| Formula | System | Functional | Remark | Result |
|---|---|---|---|---|
| organosilicate glass (SiCOH) with two methyl groups to three Si (modelled as Si27C18O45H54) | reaction Si-O + HF → Si-F + H-O of one molecule with one Si-O bond, at one 1.64 Å bond picked for a low transition state, with the attacked Si bonded to 3 O and 1 C, and the leaving O to 2 Si at an angle of 127° to the bond, with the molecule beside it, before it reacts | r2SCAN+rVV10 | the glass is a bond-switching model | net charge on the attacked Si by Bader partitioning 3.13 e; net atomic charge of the leaving O from Bader analysis -1.62 e; Bader charge on the F atom of the molecule -0.80 e; partial charge (Bader) on the transferred H 0.75 e |
| gaseous BeMe | name: methylberyllium | ωB97M-V without VV10//ωB97X-D3(BJ) | - | molecular dipole moment 0.16 D |
| adsorbed OCHNCH(O)CO on Cu(111) | - | optB88-vdW//rev-vdW-DF2 | the same calculation in rev-vdW-DF2 missed its lab check; some starts fell apart, so it may be short-lived | formation energy referenced to gas-phase H2O, CH4, NH3 and H2 5.74 eV |
| single Zr atom on freestanding pristine monolayer TaS2 in the 1H phase | - | RPBE on rev-vdW-DF2 geometries | the same calculation in r2SCAN+rVV10 missed its lab check | maximum binding energy over all sites, relative to the free atom (positive = bound) 6.55 eV; penetration transition-state energy vs. free atom -2.61 eV |
| reaction Cr(CO)4(g) + e⁻ → Cr(CO)3⁺(g) + CO(g) + 2e⁻ | - | ωB97M-V//ωB97X-D3(BJ) | far from the other functionals | thermodynamic energy threshold E_thr at 0 K 6.97 eV |
| single tungsten adatom on tungsten (110) with bismuth on a quarter of the top-layer lattice sites | - | PBEsol | the same calculation in r2SCAN+rVV10 missed its lab check on metal adatoms; the adatom is metastable, as it's lower once it enters or rearranges the surface; the added element's arrangement is assumed | Ead, free-atom reference (negative for exothermic adsorption) -6.448 eV |
| reaction MoBr4* + SiCl3* → MoBr3* + SiBrCl3* on Mo/Si-terminated tetragonal MoSi2(110) | - | r2SCAN+rVV10//rev-vdW-DF2 | the same calculation in rev-vdW-DF2 missed its lab check; close to its periodic image, so may depend on the cell's size; a much lower path may exist | transition-state energy relative to the separately adsorbed reactants 1.41 eV |
| gas-phase ion-pair formation e⁻ + CuCp(C2Me2) → Cu(C2Me2)⁺ + Cp⁻ + e⁻ | C2Me2: 2-butyne | B2GP-PLYP-D3(BJ)//ωB97X-D3(BJ) | not checked against measurements | thermodynamic energy threshold E_thr at 0 K 7.58 eV |
| InN | Ge-on-In substitution (Ge(In)), μi = μi(pure element) for every species | HSE06 | an unsure finite-size correction; not checked against measurements | formation energy with the Fermi level at midgap -1.59 eV; defect charge state q (EF at midgap) 1 e; formation energy at the VBM for charge state +1 -1.93 eV |
| amorphous ternary oxide containing indium and zinc in a mole ratio of 1 to 5 | In atom (neighbours O at 2.08, 2.09, 2.09 and 2.11 Å; nearest metal Zn at 2.99 Å; 2.49 Å from the defect) at an O vacancy (charge +1; the missing O was bonded to 1 In and 4 Zn; nearest metals Zn at 2.0 Å, Zn at 2.0 Å, Zn at 2.0 Å, In at 2.5 Å and Zn at 2.7 Å) | LAK on r2SCAN geometries | a learned potential made the glass; it may ionize in a larger cell; this form is never the stable one in HSE06 | site-projected s spin magnetisation (PAW sphere) 0.002 electrons; p spin population ρp inside the atom's PAW sphere 0.001 electrons; d-orbital spin population in the atom's PAW sphere 0.003 electrons |
| hydrogen-occupied oxygen vacancy (one H) in a-In-Ga-Zn-O, metal atomic ratio In:Ga:Zn = 10:1:1 | EF = E_CBM, μ referenced to ½O2 and ½H2 | DD-PBE0 | a learned potential made the glass; not checked against measurements; some of its traps are shallow in r2SCAN, and may ionise in a larger cell | standard deviation of the formation energy over sites, charge state -1 0.77 eV |
| gas-phase dissociation c-C5F8⁻ → C5F7 (SMILES F[C]1C(F)=C(F)C(F)(F)C1(F)F) + F⁻ | parent molecule: octafluorocyclopentene | ωB97M-V//ωB97X-D3(BJ) | not checked against measurements | dissociation energy D_0 2.06 eV |
| a-InGaZnO4 cooled at a rate of 3 × 10¹² K/s | O atom (bonded to 1 In and 2 Ga; 2.89 Å from the defect) at an O vacancy holding one H (charge -1; as H on metal; the missing O was bonded to 1 In, 1 Ga and 2 Zn; nearest metals Ga at 1.2 Å, Ga at 1.7 Å, Ga at 2.8 Å, Zn at 3.0 Å and In at 3.3 Å) | r2SCAN | not checked against measurements; a learned potential made the glass; it may ionize in a larger cell; metals trap two of the electrons, and in HSE06 such forms are almost never as stable as charge +1; without the cell's charged background, about 0.2 eV higher per unit of positive charge; with the core hole its sign may differ | O 1s binding energy shift in the initial-state approximation, relative to the O mean in the pristine film 0.07 eV; initial-state O 1s core-level binding energy shift relative to the same atom in the defect-free structure 0.09 eV |
| electron-impact ion-pair formation from gas-phase PI2 giving PI⁺ and I⁻ | - | PBE0-D3(BJ)//ωB97X-D3(BJ) | not checked against measurements | thermodynamic energy threshold E_thr at 0 K 7.85 eV |
| Y-doped wurtzite GaN with Y on 33.3% of cation sites | 0 GPa, Ga32Y16N48 quasirandom supercell, single configuration, one polar domain | r2SCAN | not checked against measurements | piezoelectric stress coefficient e33 1.81 C m⁻²; piezoelectric stress coefficient e31 -0.67 C m⁻²; piezoelectric stress coefficient e15 -0.35 C m⁻²; clamped-film piezoelectric coefficient e31,f -1.64 C m⁻² |
| unsupported 6-cation-layer slab model of the (11-20) surface of α-Al2O3 (corundum, R-3c) | top and bottom surfaces each with 2 NH3 added per 36 Å², Miller indices of the 4.8 × 4.8 × 13.0 Å cell | one-shot HSE06 on r2SCAN+rVV10 orbitals and geometries | not checked against measurements; sensitive to the arrangement of H | IP − IP_bare (each from the bulk valence band edge and averaged over both faces) -3.31 eV |